{"compound": "Ti4Ru3Pt", "space_group": "Pmmm", "system": "(001) surface, sites: 2", "method": "RPA, on RPBE's structures", "adsorption energy of CO in the RPA [eV]": -1.75}
{"compound": "Mg2Ir", "space_group": "I4/mmm", "system": "(103) surface, sites: 2", "method": "RPA, on RPBE's structures", "adsorption energy of CO in the RPA [eV]": -1.55}
{"compound": "(001)-oriented Mg5Rh2Pd surface", "space_group": "Immm", "system": "sites: 2", "method": "RPA, on RPBE's structures", "remark": "relaxed again to a volume 11% larger than its try's", "adsorption energy of CO in the RPA [eV]": -0.14}
{"compound": "(120)-oriented IrAlSi surface", "space_group": "Amm2", "method": "RPA, on RPBE's structures", "adsorption energy of CO in the RPA [eV]": -1.58}